DFT results

With r²SCAN, we obtain for an O atom (bonded to 4 Zn; 2.73 Å from the defect) at an O vacancy with one H 3.0 Å away (charge -1; as H on metal; the missing O was bonded to 1 In and 3 Zn; the metals nearest to the vacant site are Zn at 1.4 Å, Zn at 1.5 Å, In at 2.1 Å, Zn at 2.5 Å and Zn at 3.2 Å) in amorphous In-Zn mixed oxide with a molar In-to-Zn ratio of 1:3 (remark: not checked against measurements; a learned potential made the glass; it may ionize in a larger cell; metals trap two of the electrons, and in HSE06 such forms are almost never as stable as charge +1; without the cell's charged background, about 0.2 eV higher per unit of positive charge; with the core hole its sign may differ) an initial-state O 1s binding-energy shift (relative to its element's mean in the defect-free film) of -0.12 eV and an initial-state O 1s binding-energy shift (relative to the same atom without the defect) of 0.09 eV.
With PBEsol ΔSCF on r²SCAN+rVV10 geometries, we obtain for a Cl atom (bonded to Ti; one of 2 alike) of intact adsorbed TiCl4 on partially F-terminated AlN(0001) (three F to every four top Al atoms) (θ = 1.00 nm⁻²) (remark: not checked against measurements; the slab has an unscreened polarization field; a bond of the surface opens) a core-level Cl 2p3/2 binding-energy shift (relative to Cl bonded to Ti in gaseous TiCl4) of -0.97 eV.
Calculations on nitrogen loss from adsorbed N₂O (N₂O* → NO* + N*) on the Ru(0001) slab carrying 1.9 preadsorbed C5H4Me groups per nm² (1.59 nm² of surface per periodic cell) with rev-vdW-DF2 (remark: this method missed its lab check on clean surfaces' barriers) yield an activation barrier from the adsorbed reactant of 0.17 eV, a reverse activation barrier from the separately adsorbed products of 2.34 eV and an energy of the transition state relative to the gas-phase reactant of -1.24 eV.
Calculations on fluorine atoms randomly occupying ruthenium lattice sites in AlRu (Pm3̄m) (24% of Ru sites, equivalent to 11.8 per 100 total lattice sites) with GGA-PBEsol (remark: the lattice partly rebuilt itself on relaxing) yield a root-mean-square displacement of the atoms from their lattice sites of 0.53 Å and a largest principal strain against the perfect crystal at equal volume (in any cell, uncertain by up to 2 points) of 0.5 %.
With PBEsol on r²SCAN geometries, we obtain for an interstitial titanium atom (Tiᵢ) in AlTa₂C (P6₃/mmc) (remark: not checked against measurements; a lower, disordered structure isn't counted; a lower resting form isn't counted; it pushes an atom of Al off its site) a solution energy (against bulk Ti) of 2.46 eV.
Calculations on an O atom (bonded to Mo) of intact adsorbed MoOCl4 on pristine (101) facet of anatase TiO₂ (θ = 0.86 nm⁻²) with PBEsol ΔSCF on r²SCAN+rVV10 geometries (remark: not checked against measurements; partly dissociated, with a bond stretched by over 18%; at best metastable, as a reacted form is lower) yield a core-level O 1s binding-energy shift (relative to O bonded to Mo in gaseous MoOCl4) of -1.99 eV.
With r²SCAN, we obtain for polar orthorhombic ZrO₂ with Ti substituting for 12.5% of the cations ((001) film, -2% biaxial strain, one Zr₂₈Ti₄O₆₄ SQS, lowest-barrier unconstrained switching path found, 32 f.u.) (remark: not checked against measurements; the path passes a structure below both polar states) a switching barrier of 22.2 meV per formula unit.
With r²SCAN ΔSCF on r²SCAN+rVV10 geometries, we obtain for an O atom (in C4H10GaO3; bonded to C and O) of the adsorbed product of the step O-GaEt2* + O3 → O-GaEt(CH2CH2-OOOH)* (earlier: GaEt3 binds at O-H and loses Et as C2H6) on α-cristobalite SiO₂(101) surface with 4.9 single silanol groups per nm² (θ = 0.61 nm⁻²) (remark: its lab check passed, but had no case like this; the product may have lower forms) an initial-state part of the O 1s shift (relative to the substrate's own line) of 1.32 eV.
Calculations on the Si-N bond-breaking reaction in wet etching of silicon nitride (modeled as a Si(NHSiH₃)(NH₂)₂-NHSiH₃ cluster) by aqueous HF₂⁻ with NH₄⁺ (3 extra explicit H2O, [preassociated etchant] = 1 M, associative mechanism) with PBE0-D3(BJ)/SMD//B3LYP-D4 (remark: this method missed its lab check) yield a Gibbs energy of the third intermediate relative to the separated reactants (adduct, 25 °C) of -41.7 kJ/mol, a Gibbs energy of the fourth intermediate relative to the separated reactants (adduct, 25 °C) of -12.2 kJ/mol, a Gibbs energy of the fifth transition state relative to the separated reactants (H transfer, 25 °C) of -7.0 kJ/mol, a Gibbs energy of the fifth intermediate relative to the separated reactants (adduct, 25 °C) of -3.9 kJ/mol, a Gibbs energy of the sixth transition state relative to the separated reactants (Si-N breaks, 25 °C) of 4.7 kJ/mol and a Gibbs energy of the product complex relative to the separated reactants (25 °C) of -48.7 kJ/mol.
Calculations on the gas-phase protolysis Pt(CH3)2(cod) + HN(CH3)2 → Pt(N(CH3)2)(CH3)(cod) + CH4 (cod: 1,5-cyclooctadiene) with PW6B95-D3(BJ)//ωB97X-D3(BJ) (remark: the same calculation in ωB97M-V missed its lab check on activation energies) yield an activation enthalpy at 298 K (from separated reactants, singlet path) of 153.8 kJ/mol.
Calculations on an interstitial chlorine atom (Clᵢ) in LiAl₃ (Pm3̄m) with r²SCAN yield a distance from the Cl defect atom to the nearest Al site of the perfect lattice of 1.21 Å.
Calculations on Pca2₁ Hf₀.₅Zr₀.₅O₂ with 12.5% Ga on cation sites, compensated by vacancies on 3.12% of O sites (Hf₁₄Zr₁₄Ga₄O₆₂ SQS supercell, one configuration, matched to the polar phase's (111) plane at +2% biaxial strain, own lowest-energy orientation) with DFT-LDA (remark: not checked against measurements; the best-oriented polar phase is strongly distorted) yield a theoretical band gap (counting any defect levels) of 3.63 eV.
Calculations on the transition state of the gas-phase reaction CoCp(CO)2 + Si(OCH3)(OSiH3)3 → Co(CH3O)(CO)2 + Si(OSiH3)3(cyclo[CHCHCHCHCH]) (triplet path, step 2 of 2; second reactant: a molecular model of a methoxy group; surface modeled: silica) with ωB97X-D3(BJ) yield a Si-C distance (bond that the reaction forms) of 1.89 Å and a Si-C Mayer bond order (bond that the reaction forms) of 0.96.
With HISS, we obtain for a near-interface V_Ga for SiO₂ on polar-face Al₀.₂₅Ga₀.₇₅N (3.2 Å deep in Al₀.₂₅Ga₀.₇₅N, measured from interface 1 (metal-polar (0001) face of Al₀.₂₅Ga₀.₇₅N against SiO₂), 4 N neighbours) (remark: one site in one model; not converged with the cell's size; the same calculation in HSE06 missed its lab check) an effective correlation energy U (charge -2) of 1.00 eV.
With harmonic transition-state theory on optB88-vdW//rev-vdW-DF2, we obtain for the reaction CCHCC(O)CH2CH2CC* → CCCH2CH2CO* + CCHC* on Ir(100) (remark: the same calculation in rev-vdW-DF2 missed its lab check on barriers) a log10 of the forward rate constant in s⁻¹ (200 °C) of 3.2, a log10 of the forward rate constant in s⁻¹ (300 °C) of 5.0, a log10 of the forward rate constant in s⁻¹ (400 °C) of 6.3 and a log10 of the backward rate constant in s⁻¹ (300 °C, per site at unit coverages) of 6.1.
Calculations on the reaction Si-N + H2 → Si-H + H-N of one molecule with one Si-N bond in amorphous Si4O5N2 (at one 1.73 Å bond picked as typical, with the attacked Si bonded to 2 O and 2 N, and the leaving N to 3 Si at angles of 131° and 131° to the bond, at the transition state) with r²SCAN+rVV10 (remark: a learned potential made the glass; the attacked bond doesn't fully break; a higher saddle may lie on the way) yield a distance from the attacked Si to the leaving N of 1.89 Å, a distance from the attacked Si to the molecule's attacking H of 1.68 Å, a distance from the molecule's attacking H to the transferred H of 1.28 Å and a distance from the leaving N to the transferred H of 1.13 Å.